DFT results

compound; symmetry; functional; result; measured
FePd9Ga2; No. 123; DFT-r2SCAN; max. atomic-sphere spin moment ms 3.58 μB; -
IrS2; No. 62; DFT-HSE06; calculated bandgap 1.13 eV; optical gap 0.9 eV (298 K)
SrRhGa2; No. 62; DFT-r2SCAN; "unscreened plasma frequency 1.96 eV; root-mean-square Fermi velocity 3.39 ×10⁵ m/s; ρλ 45.3 ×10⁻¹⁶ Ω m²; minimum plasma frequency 1.44 eV; maximum plasma energy ħω_p 2.45 eV; ρλ product along the best axis 32.8 ×10⁻¹⁶ Ω m²"; -
ScSe2; No. 2; r2SCAN+rVV10; E_f -1.54 eV per atom; -